tetragonal Al2Co4CrMn in P4/mmm by DFT-PBEsol => bulk modulus 218 GPa